Computed values

Crystal	Symmetry	Method	Formation enthalpy [eV/atom]	observed
AuCl<sub>3</sub> (gold(III) chloride)	P2<sub>1</sub>/c, #14	r²SCAN, corrected for spin-orbit coupling	-0.4	formation enthalpy -28.3 kcal/mol (298 K)